Computed values

HSE06@PBE gives a (110)-oriented surface of GaTaO$_{4}$ in I4$_{1}$/amd, no. 141 (6.8 Å thick film) a calculated smallest direct gap of 4.858 eV.

HSE06 predicts that a (11$\bar{2}$0)-oriented surface of CaCd$_{2}$As$_{2}$ in P$\bar{3}$m1, no. 164 (4.4 Å thick film) has a calculated smallest direct gap of 1.701 eV.

RPBE gives a nanosheet of AsN in Cmc2$_{1}$, no. 36 (2 layers thick) a calculated smallest direct gap of 1.792 eV.

GGA-PBE gives a (010)-oriented surface of Cd$_{3}$Zn$_{2}$Se$_{4}$Te in Cm, no. 8 (8.6 Å thick film) a calculated smallest direct gap of 1.468 eV.